Q: What does DFT-r2SCAN give for Mg7Al22O40 [Cm]?
A: The r2SCAN-calculated gap in the absence of spin-orbit effects is 4.56 eV.

Q: What does DFT-r2SCAN give for C9H9NO4 [P-1]?
A: The r2SCAN-calculated gap in the absence of spin-orbit effects is 2.65 eV.